Formula  Space group  Case  Method  Remark  Result
bare Mo(110)  -  full inhibitor layer of (diethylamino)trimethylsilane (bound by SiMe3(NEt2) → C4H10N* + SiC3H9*), 1.54 nm² cell, 1.3 molecules per nm²  r2SCAN+rVV10  -  diameter of the largest hole left once the weakest-bound molecule is removed 7.2 Å; vdW surface coverage fraction 0.82; largest opening diameter 1.9 Å; mean molecular height above the surface, measured to the topmost atom 4.5 Å
β-Ga2O3  C2/m  C on O's site, charge +3, spin 1/2, on the O site with 3 Ga at a mean 1.91 Å, about C1 symmetry, nucleus: Ga with 4 O at 1.79 to 1.95 Å, 2.59 Å from the atom with the most spin  DD-PBE0 on HSE06 geometries  this charge is never the stable one; the isotropic part lacks core polarization  A_iso(⁶⁹Ga) 94.1 MHz; axial hyperfine coupling constant b of ⁶⁹Ga (with A∥ = a + 2b) 5.91 MHz
bare TiN(100)  -  reaction HfI4 → HfI3* + I*, 1.16 nm² cell  rev-vdW-DF2//r2SCAN+rVV10  r2SCAN+rVV10 missed its lab check on barriers  activation barrier relative to the adsorbed state 1.02 eV; ΔE‡ relative to the separated reactants -2.43 eV
amorphous InGaZnO4  -  O atom (bonded to 1 In, 1 Ga and 2 Zn at 1.81 to 2.58 Å), defect-free, quenched sample 3  r2SCAN with semicore states  such values missed their lab check; a learned potential made the glass  ¹⁷O quadrupolar coupling constant C_Q -3.42 MHz